First-principles data

Ti4CuGaN2 (P-6m2) was studied in hybrid DFT (HSE06), where its calculated bandgap energy equals 0.00 eV.
Within DFT (PBEsol), ZnTiIrGa intermetallic (#216) is found to have a formation energy of -0.53 eV/atom.